Simulation summary

Crystal & Space group & Case & Functional & Computed E$_g$ [eV] & expt. \\
\hline
cubic trivanadium silicide & - & -3% [110] uniaxial strain, lateral dimensions fixed & HSE06 & 0.00 & unstrained V3Si (Pm-3n): band gap 0 eV (a metal, no gap) \\
BiTeH & P$\bar{1}$ & - & TASK & 0.00 & - \\
Cd5ZnS4Te2 & Cm & - & GLLB-SC & 1.15 & - \\
bismuth sulfide bromide & P2$_1$/m & - & GW (G₀W₀@PBE) & 2.22 & BiSBr (SbSI type, Pnma): band gap 1.88 eV \\
Al$_4$Se$_3$SCl$_4$ & P3m1 & - & B3LYP & 5.12 & - \\
CuAuSn & I4/mmm & +4.5% uniaxial strain along [110] & MS0 & 0.00 & - \\
Sc$_3$GaN$_4$ & Cmmm & -0.5% biaxial strain parallel to (010) & HSE06 & 1.58 & - \\
Sc2Se2Te & Immm & - & CAM-B3LYP & 4.06 & - \\